{"compound": "largely disordered LuPt on amorphous Al2O3 with 2 O/nm² between them", "method": "r2SCAN meta-GGA", "remark": "a learned potential made the glass; this method failed its lab check", "effective metal work function [eV]": 3.608}
{"compound": "BeZr on a-ZrO2", "method": "r2SCAN meta-GGA", "remark": "a learned potential made the glass; this method failed a lab check: effective work function on HfO₂", "effective metal work function [eV]": 3.689}